Calculations on cyclo[CH2CH2CH2CH2CH]* → cyclo[CH2CH2CH2CHCH]* + H* on W(110) with r2SCAN+rVV10//rev-vdW-DF2 (remark: the same calculation in rev-vdW-DF2 missed its lab check) yield a transition-state energy relative to the adsorbed reactant of 0.22 eV.
With rev-vdW-DF2, we obtain for the reaction SiHCl* → SiH* + Cl* on Rh(111) (remark: this method missed its lab check) a transition-state energy relative to the adsorbed reactant of 0.09 eV.
With r2SCAN+rVV10//rev-vdW-DF2, we obtain for the reaction Al(CH3CH(CH2)CH3)(N(CH3)2)* → Al(CH3CH(CH2)CH3)* + N(CH3)2* on Al-terminated Al3Ta(110) (remark: the same calculation in rev-vdW-DF2 missed its lab check) a transition-state energy relative to the adsorbed reactant of 1.07 eV.
Calculations on the reaction Ni(CO)4* → Ni(CO)3* + CO* on Ni/Si-terminated NiSi(111) precovered with 2.6 H per nm² (lateral cell area: 1.16 nm²) with r2SCAN+rVV10//rev-vdW-DF2 (remark: the same calculation in rev-vdW-DF2 missed its lab check on clean surfaces' barriers; an adsorbed state may be short-lived; only an estimate, as no saddle converged) yield a transition-state energy relative to the adsorbed reactant of 0.04 eV.
Calculations on the elementary step AlClF2* → AlF2* + Cl* at the Al/Co-terminated (110) surface of CoAl with optB88-vdW//rev-vdW-DF2 (remark: the same calculation in rev-vdW-DF2 missed its lab check) yield a transition-state energy relative to the adsorbed reactant of 0.11 eV and a transition-state energy referenced to the vapour-phase reactant of -1.91 eV.
With optB88-vdW//rev-vdW-DF2, we obtain for the reaction SiCl2F* → SiCl2* + F* on Si-terminated NbSi2(10-12) (remark: the same calculation in rev-vdW-DF2 missed its lab check; the saddle has no imaginary mode on a rigid slab) a transition-state energy relative to the adsorbed reactant of 0.29 eV.
With r2SCAN+rVV10//rev-vdW-DF2, we obtain for BBr3(ads) → BBr2(ads) + Br(ads) on the Mo(111) surface (remark: the same calculation in rev-vdW-DF2 missed its lab check; a reactant or product has no intact minimum) a transition-state energy relative to the adsorbed reactant of 0.01 eV and a transition-state energy referenced to the vapour-phase reactant of -3.38 eV.
Calculations on the reaction Ti(N(CH3)2)2Cl2* → Ti(N(CH3)2)Cl2* + N(CH3)2* on Si-terminated C54-TiSi2(111) with RPBE//rev-vdW-DF2 (remark: the reactant is unbound in this method, so this means little) yield a transition-state energy relative to the adsorbed reactant of 0.22 eV.
With r2SCAN+rVV10//rev-vdW-DF2, we obtain for the surface reaction CCHCHCCCH2CH2CO_ads → CCH2CH2CO_ads + CCHCHC_ads over Ru(0001) (remark: the same calculation in rev-vdW-DF2 missed its lab check) a transition-state energy relative to the adsorbed reactant of 0.56 eV.
With r2SCAN+rVV10//rev-vdW-DF2, we obtain for the splitting of adsorbed HN(CH3)2 into adsorbed N(CH3)2 and one hydrogen adatom on the silicon-terminated (10-11) plane of hexagonal MoSi2 (remark: the same calculation in rev-vdW-DF2 missed its lab check) a transition-state energy relative to the adsorbed reactant of 0.96 eV and a transition-state energy referenced to the vapour-phase reactant of -0.44 eV.
Calculations on the reaction Ru(chd)(CO)3* → Ru(chd)(CO)2* + CO* on Al-terminated RuAl(100) (chd: 1,3-cyclohexadiene) with RPBE//rev-vdW-DF2 (remark: an adsorbed state has a lower form, perhaps behind a barrier; DFT didn't follow the whole path; the reactant is unbound in this method, so this means little) yield a transition-state energy relative to the adsorbed reactant of 0.64 eV.
With r2SCAN+rVV10//rev-vdW-DF2, we obtain for the reaction CHCHC* → C2H2* + C* on Pt(111) (remark: the same calculation in rev-vdW-DF2 missed its lab check) a transition-state energy relative to the adsorbed reactant of 1.37 eV.
With r2SCAN+rVV10//rev-vdW-DF2, we obtain for scission of SiH3CH3* into SiH2CH3* and H* on Si-terminated MnP-type RhSi(011) (cell axes ordered b < a < c) (remark: the same calculation in rev-vdW-DF2 missed its lab check) a transition-state energy relative to the adsorbed reactant of 0.08 eV and a transition-state energy referenced to the vapour-phase reactant of -0.51 eV.
With RPBE//rev-vdW-DF2, we obtain for IrCl2* -> IrCl* + Cl* on IrSi(011) with Si termination, in the b < a < c setting (remark: the saddle has no imaginary mode on a rigid slab; the top lies below the separated reactants or products) a transition-state energy relative to the adsorbed reactant of -0.01 eV.
With optB88-vdW//rev-vdW-DF2, we obtain for the formation of dmap* and SiH2* from SiH2OCH(CH2N(CH3)2)(CH3)* on the (111) surface of copper (dmap: 1-dimethylamino-2-propoxide) (remark: the same calculation in rev-vdW-DF2 missed its lab check) a transition-state energy relative to the adsorbed reactant of 1.16 eV.
With rev-vdW-DF2, we obtain for the elementary step Ti(NH)Cl2* → TiNCl2* + H* at the N/Ti-terminated (100) surface of TiN (remark: this method missed its lab check) a transition-state energy relative to the adsorbed reactant of 1.20 eV.
Calculations on the CH2OH* → CH2* + OH* step on the ScSi(010) slab with Sc and Si in its terminating layer (bulk axis order c < a < b) with optB88-vdW//rev-vdW-DF2 (remark: the same calculation in rev-vdW-DF2 missed its lab check) yield a transition-state energy relative to the adsorbed reactant of 0.59 eV.
Calculations on Cl scission step SiCl3OC(CH3)(CHC(CH3)(O))* → SiCl2OC(CH3)(CHC(CH3)(O))* + Cl* on the Si termination of NiSi2(111) with RPBE//rev-vdW-DF2 (remark: a lower, chelated state may have been missed) yield a transition-state energy relative to the adsorbed reactant of 1.22 eV.
With rev-vdW-DF2, we obtain for the decomposition of C2H5* to C2H4* + H* over Al/Ni-terminated NiAl(110) in the presence of coadsorbed CN (4.3 nm⁻²) (lateral cell area: 0.94 nm²) (remark: this method missed its lab check on clean surfaces' barriers; the search may have missed a lower arrangement of the layer) a transition-state energy relative to the adsorbed reactant of 0.78 eV, a reverse activation barrier from the separately adsorbed products of 0.65 eV and a change in apparent activation energy relative to the clean surface, both measured from the gas phase of -0.12 eV.
Calculations on the surface reaction CCHCHCCCH2CH2CO_ads → CH2CH2CCCHCHC_ads + CO_ads over Ir(211) with RPBE//rev-vdW-DF2 yield a transition-state energy relative to the adsorbed reactant of 0.56 eV.
Calculations on the elementary step cyclo[CH(SiH)CHCHCHCH]_ads → Cp_ads + SiH_ads at the cobalt/silicon-terminated CoSi(100) surface with optB88-vdW//rev-vdW-DF2 (remark: the same calculation in rev-vdW-DF2 missed its lab check) yield a transition-state energy relative to the adsorbed reactant of 0.69 eV.
With RPBE//rev-vdW-DF2, we obtain for CHC(ads) → CH(ads) + C(ads) on Al-terminated Al3Ti(110) (remark: the saddle has no imaginary mode on a rigid slab) a transition-state energy relative to the adsorbed reactant of 0.90 eV.
With RPBE//rev-vdW-DF2, we obtain for the formation of Ta(NH)* and (CH3)3CN* from Ta((CH3)3CN)(NH)* on the N-terminated (10-11) facet of ε-phase TaN (remark: the saddle has no imaginary mode on a rigid slab) a transition-state energy relative to the adsorbed reactant of 1.48 eV.
Calculations on the transfer of one iodine atom from adsorbed Mo(NH2)I2 to the Mo/N-terminated β-Mo2N(001) surface to leave adsorbed Mo(NH2)I with optB88-vdW//rev-vdW-DF2 (remark: the same calculation in rev-vdW-DF2 missed its lab check; the program warned about an electronic state) yield a transition-state energy relative to the adsorbed reactant of 0.19 eV.